{"formula": "aluminum", "sg": "Fm-3m, no. 225", "case": "random substitution of aluminum by sulfur, N_defects/N_sites = 12.0/100", "xc": "GGA-PBEsol", "remark": "the lattice partly rebuilt itself on relaxing; a cell changed shape, which a film might not allow", "N(E_F) [states/(eV atom)]": 0.37}
{"formula": "rhenium", "sg": "P63/mmc, no. 194", "case": "isolated [0001] nanowire with a diameter of 0.46 nm, made, 5 atoms per unit cell", "xc": "r²SCAN", "remark": "the relaxation wasn't fully converged; magnetic here, unlike the bulk, perhaps spuriously; a lower magnetic state may have been missed", "broadened density of states at the Fermi level (E_F in the band gap) [states/(eV atom)]": 0.220}
{"formula": "ruthenium", "sg": "P63/mmc, no. 194", "case": "random substitution of ruthenium by gallium, N_defects/N_sites = 3.1/100", "xc": "r2SCAN on PBEsol geometries", "N(E_F) [states/(eV atom)]": 0.78}
{"formula": "Cu2Al3", "sg": "P-3m1", "case": "randomly placed Al atoms on Cu sites, 6.0 per 100 lattice sites, or 15% of the Cu sites", "xc": "LDA on PBEsol geometries", "remark": "a cell changed shape, which a film might not allow; it may no longer have this structure", "N(E_F) [states/(eV atom)]": 0.30}
{"formula": "ruthenium aluminide", "sg": "Pm-3m, no. 221", "case": "freestanding 4.01 nm thick membrane with (110) surface orientation, made, 19-layer slab", "xc": "r²SCAN", "remark": "a slightly lower magnetic state may exist", "N(E_F) [states/(eV atom)]": 0.810}
{"formula": "zirconium nitride", "sg": "Fm-3m, no. 225", "case": "random substitution of nitrogen by sulfur, 12.0 defects per 100 lattice sites, i.e. 24% of the N sublattice", "xc": "GGA-PBEsol", "N(E_F) [states/(eV atom)]": 0.37}
{"formula": "amorphous Ru24Ta36C40 (a-Ru24Ta36C40)", "case": "generated by melt quenching", "xc": "r2SCAN on PBEsol geometries", "remark": "some light atoms bonded to each other; one sample is partly crystalline; a learned potential made the glass", "electronic density of states at the Fermi energy [states/(eV atom)]": 0.42}
{"formula": "molybdenum", "sg": "Im-3m, no. 229", "case": "random substitution of molybdenum by silver, N_defects/N_sites = 3.0/100", "xc": "LDA on PBEsol geometries", "N(E_F) [states/(eV atom)]": 0.59}
{"formula": "amorphous Ru36Al54C10 (a-Ru36Al54C10)", "case": "generated by melt quenching", "xc": "LDA on PBEsol geometries", "remark": "some light atoms bonded to each other; not fully relaxed; a learned potential made the glass", "electronic density of states at the Fermi energy [states/(eV atom)]": 0.35}
{"formula": "tantalum carbide", "sg": "Fm-3m, no. 225", "case": "freestanding 0.89 nm thick membrane with (100) surface orientation, made, 4-layer slab", "xc": "PBEsol + non-self-consistent spin-orbit coupling on rescaled r2SCAN geometries", "N(E_F) [states/(eV atom)]": 0.307}
{"formula": "PdSi", "sg": "Pnma", "case": "free-standing 0.47 nm diameter [010] nanowire, 4 atoms per repeat, as Pd2Si2", "xc": "RPBE on rescaled r2SCAN geometries", "broadened density of states at the Fermi level (E_F in the band gap) [states/(eV atom)]": 0.235}
{"formula": "Al3Zr", "sg": "I4/mmm", "case": "free-standing 5.38 nm thick (001) film, D023 structure, 37 atomic layers, both faces Al-terminated and cut 2.14 Å above the next Al/Zr layer", "xc": "r²SCAN", "N(E_F) [states/(eV atom)]": 0.298}
{"formula": "scandium trialuminide", "sg": "Pm-3m, no. 221", "case": "random substitution of aluminum by germanium, 12.0 defects per 100 lattice sites, i.e. 16% of the Al sublattice", "xc": "GGA-PBEsol", "N(E_F) [states/(eV atom)]": 0.37}
{"formula": "purple plague", "sg": "Fm-3m, no. 225", "case": "isolated [110] nanowire with a diameter of 1.16 nm, made, 25 atoms per unit cell, composition Al16Au9", "xc": "PBEsol on rescaled r2SCAN geometries", "N(E_F) [states/(eV atom)]": 0.468}
{"formula": "Cu3Al", "sg": "Pmmn", "case": "free-standing 1.26 nm thick (100) film, with the a axis shorter than b, 6 atomic layers", "xc": "RPBE on rescaled r2SCAN geometries", "N(E_F) [states/(eV atom)]": 0.380}
{"formula": "osmium monosilicide", "sg": "Pm-3m, no. 221", "case": "freestanding 1.87 nm thick membrane with (110) surface orientation, made, 9-layer slab", "xc": "RPBE on rescaled r2SCAN geometries", "N(E_F) [states/(eV atom)]": 0.374}
{"formula": "Al1 Os1", "sg": "Pm-3m, no. 221", "case": "freestanding 4.03 nm thick membrane with (110) surface orientation, made, 19-layer slab", "xc": "RPBE on rescaled r2SCAN geometries", "N(E_F) [states/(eV atom)]": 0.730}
{"formula": "copper dialuminide", "sg": "I4/mcm, no. 140", "case": "random substitution of aluminum by niobium, 11.9 defects per 100 lattice sites, i.e. 18% of the Al sublattice", "xc": "LDA on PBEsol geometries", "N(E_F) [states/(eV atom)]": 0.43}
{"formula": "lanthanum disilicide", "sg": "I41/amd, no. 141", "case": "La lattice sites left vacant at random, 6.2 defects per 100 lattice sites, i.e. 19% of the La sublattice", "xc": "GGA-PBEsol", "remark": "from only two cells", "N(E_F) [states/(eV atom)]": 0.43}